First-principles data

SrLa2O4 (No. 227) | r2SCAN | atomic volume: 19.6 Å³ per atom
Hg5Ga2Se8 (No. 119) | r²SCAN+rVV10 | atomic volume: 27.1 Å³ per atom
Sc2SbTe (No. 194) | r2SCAN | atomic volume: 25.6 Å³ per atom
BaCu2Ga (No. 166) | PBEsol | atomic volume: 21.8 Å³ per atom